Within r2SCAN, Hf12TlInGe4C6 (space group P-6) is found to have a bulk modulus of 153 GPa.
Within r2SCAN+rVV10, Ba3GeTe5 (space group I4/mcm) is found to have a bulk modulus of 30 GPa.
ordered GeSe0.75S0.25 (space group P63mc) was studied in r2SCAN+rVV10, where its bulk modulus equals 33 GPa.
Nb6Tc7Al (space group R-3) was studied in r2SCAN, where its bulk modulus equals 244 GPa.
In7Te10 (space group R32) was studied in r2SCAN+rVV10, where its bulk modulus equals 20 GPa.
Within r2SCAN+rVV10, Mg2CdBe2Te5 (space group P21) is found to have a bulk modulus of 47 GPa.
Within r2SCAN, HfGe2 (space group I41/amd) is found to have a bulk modulus of 121 GPa.
Nd3Cu3Sb4 (space group I-43d) was studied in r2SCAN+rVV10, where its bulk modulus equals 82 GPa.